CdI2-type hafnium disulfide (biaxially strained by +0.5% in the (0001) plane) was studied in DFT-LDA, where its minimum optical phonon frequency ω_min at the Γ point (imaginary modes negative) equals 154.8 cm-1.
SnSi₃ in P-4m2 (under 1 GPa pressure) was studied in PBEsol+SOC, where its minimum optical phonon frequency ω_min at the Γ point (imaginary modes negative) equals 83.15 cm-1.
Within MACE-MPA-0 (machine-learned potential), AlB3As4 in R3m (at 4 GPa) is found to have a minimum optical phonon frequency ω_min at the Γ point (imaginary modes negative) of 61.99 cm-1.
MgAg₂SiSe₄ in I-42m (uniaxial strain ε = -1.5% along [001]) was studied in HSE06 hybrid DFT, where its minimum optical phonon frequency ω_min at the Γ point (imaginary modes negative) equals 42.81 cm-1.
Within MACE-MPA-0 (machine-learned potential), Al₂B₂P₃As in P3m1 is found to have a minimum optical phonon frequency ω_min at the Γ point (imaginary modes negative) of 58.04 cm-1.
Within PET-OMat-S (machine-learned potential), AgAuGa2Se4 in I-4 is found to have a minimum optical phonon frequency ω_min at the Γ point (imaginary modes negative) of 10.69 cm-1.
Ga₂TeSe in P-6m2 was studied in DFT-LDA, where its minimum optical phonon frequency ω_min at the Γ point (imaginary modes negative) equals 23.39 cm-1.
Y₆MoO₁₂ in R-3 (uniaxial strain ε = -3% along [11-20]) was studied in DFT (PBEsol), where its minimum optical phonon frequency ω_min at the Γ point (imaginary modes negative) equals 105.5 cm-1, its orientationally averaged electronic relative permittivity ε_r,∞ equals 4.921 and its static refractive index n(0) averaged over directions equals 2.218.
Within PET-MAD-S 1.6+D3(BJ) (machine-learned potential), SnPtS2Se2 in C2/m is found to have a minimum optical phonon frequency ω_min at the Γ point (imaginary modes negative) of 86.97 cm-1.
Within DFT (PBEsol), RbLiZnO₂ in P3m1 is found to have a minimum optical phonon frequency ω_min at the Γ point (imaginary modes negative) of 84.49 cm-1, an orientationally averaged electronic relative permittivity ε_r,∞ of 3.889, an orientation-averaged phonon thermal conductivity at 300 K of 4.966 W/(m·K), a lattice thermal conductivity κ_⊥ (normal to c) at 300 K of 5.478 W/(m·K), a c-axis κ_lat at 300 K of 3.941 W/(m·K) and a Tr(κ_L)/3 at 300 K with zero isotopic mass variance of 5.031 W/(m·K).
Within r2SCAN meta-GGA, niobium nitride in Pm-3m is found to have a minimum optical phonon frequency ω_min at the Γ point (imaginary modes negative) of 166.6 cm-1.
TiSnTe₄ in I-4 was studied in DFT (PBEsol), where its minimum optical phonon frequency ω_min at the Γ point (imaginary modes negative) equals 30.47 cm-1.
Within rVV10, NbVMo2Se8 in Pmm2 is found to have a minimum optical phonon frequency ω_min at the Γ point (imaginary modes negative) of 21.01 cm-1.
VSn₂S₃Se₃ in R3 was studied in r2SCAN+D3(BJ), where its minimum optical phonon frequency ω_min at the Γ point (imaginary modes negative) equals 57.32 cm-1.
Gd₃CuO₆ in P-1 was studied in r2SCAN meta-GGA, where its minimum optical phonon frequency ω_min at the Γ point (imaginary modes negative) equals 73.04 cm-1.
Within r2SCAN meta-GGA, B₅P₃AsSb in R3m is found to have a minimum optical phonon frequency ω_min at the Γ point (imaginary modes negative) of 97.79 cm-1 and a lattice thermal conductivity κ_⊥ (normal to c) at 300 K of 205.9 W/(m·K).
Within GFN1-xTB (tight binding), Ga₃AlPAs₃ in Pmm2 is found to have a minimum optical phonon frequency ω_min at the Γ point (imaginary modes negative) of 56.80 cm-1.
Al₄PAsSb₂ in Amm2 was studied in DFT (PBEsol), where its minimum optical phonon frequency ω_min at the Γ point (imaginary modes negative) equals 50.18 cm-1.
Within EAM (force field), WAl in Fd-3m is found to have a minimum optical phonon frequency ω_min at the Γ point (imaginary modes negative) of 129.4 cm-1.
Within r2SCAN meta-GGA, SrZnSi in P6₃/mmc (constrained to the BaZnSi lattice) is found to have a minimum optical phonon frequency ω_min at the Γ point (imaginary modes negative) of 66.05 cm-1.
Within DFT (PBEsol), SrCu2Te2 in P-3m1 is found to have a minimum optical phonon frequency ω_min at the Γ point (imaginary modes negative) of 27.17 cm-1.
Within optB88-vdW, PtTe in R-3m (biaxially strained by +0.8% in the (0001) plane) is found to have a minimum optical phonon frequency ω_min at the Γ point (imaginary modes negative) of 83.65 cm-1.
Within DFT (PBEsol), PbCdSnS₃ in P3m1 is found to have a minimum optical phonon frequency ω_min at the Γ point (imaginary modes negative) of 55.10 cm-1.
Within vdW-DF2, In3GaSb4 in P-4m2 is found to have a minimum optical phonon frequency ω_min at the Γ point (imaginary modes negative) of 29.71 cm-1.
Within r2SCAN meta-GGA, Sr₂Pd₂Ag in Immm (+0.75% shear, axes [010] and [100]) is found to have a minimum optical phonon frequency ω_min at the Γ point (imaginary modes negative) of 70.95 cm-1.
Ba₂RuInO₆ in Fm-3m (+1.5% (111) biaxial strain, out-of-plane dimension fixed) was studied in DFT (PBEsol) (remark: not the ground state), where its minimum optical phonon frequency ω_min at the Γ point (imaginary modes negative) equals -60.24 cm-1.
Within HSE06 hybrid DFT, IrRh in P-6m2 is found to have a minimum optical phonon frequency ω_min at the Γ point (imaginary modes negative) of 143.0 cm-1.
Al₅PAsSb₃ in Imm2 (under 1 GPa pressure) was studied in r2SCAN meta-GGA, where its minimum optical phonon frequency ω_min at the Γ point (imaginary modes negative) equals 57.47 cm-1.
Within MACE-MPA-0 (machine-learned potential), Ti₄N₃ in Cmmm (uniaxial strain ε = -1.5% along [010]) is found to have a minimum optical phonon frequency ω_min at the Γ point (imaginary modes negative) of 187.1 cm-1.
Within PET-OMat-S (machine-learned potential), MgZrN2 in I41/amd is found to have a minimum optical phonon frequency ω_min at the Γ point (imaginary modes negative) of 172.9 cm-1.
Within r2SCAN meta-GGA, Si₄Ge₃Sn in R3m is found to have a minimum optical phonon frequency ω_min at the Γ point (imaginary modes negative) of 51.60 cm-1.
Within MACE-MPA-0 (machine-learned potential), NaGaPbO₄ in I-4 is found to have a minimum optical phonon frequency ω_min at the Γ point (imaginary modes negative) of 122.5 cm-1.